Computed values

| crystal | functional | remark | Ru-C distance in the transition state (breaking bond) [Å] | C-O distance in the transition state (forming bond) [Å] | magnitude of the transition state's imaginary frequency (rigid slab) [cm-1] | net Bader charge on the adsorbate in the transition state [e] | zero-point correction to the forward barrier [eV] |
|---|---|---|---|---|---|---|---|
| reaction Ru(C2H5)Cp(CO)2* + O* → Ru(C2H5)(CO)2* + cyclo[CH(O)CHCHCHCH]* on Ru(10-15) | rev-vdW-DF2 | the saddle is only one stage's, and another may be higher; DFT didn't follow the whole path; the saddle is mainly another motion than the bond's breaking | 2.41 | 1.43 | 125 | -1.67 | -0.01 |